First-principles data

cubic Y2O3, aluminum substitutional on yttrium adjacent to a vacant oxygen site, charge -1, spin 1/2, on the Y site with 6 O at a mean 2.28 Å, about C1 symmetry, nucleus: Y with 5 O at 2.24 to 2.36 Å, with the most spin
functional: HSE
remark: hardly checked against measurements for such a metal; the orbital term is left out, and may be large; the isotropic part lacks core polarization
isotropic HFCC of ⁸⁹Y: -17.4 MHz
⁸⁹Y dipolar hyperfine coupling constant T (A∥ = A_iso + 2T): -4.07 MHz

HfO2 (space group Pca21), Y on Hf's site next to a vacancy of O, charge +2, spin 1/2, on the O site with 3 Hf at a mean 2.10 Å, about C1 symmetry, nucleus: Y with 7 O at 2.17 to 2.82 Å, part of the defect, 2.34 Å from the atom with the most spin
functional: PBEsol on HSE06 geometries
remark: the electron may be partly the host's own; the isotropic part lacks core polarization
isotropic HFCC of ⁸⁹Y: 1.04 MHz
⁸⁹Y dipolar hyperfine coupling constant T (A∥ = A_iso + 2T): -0.65 MHz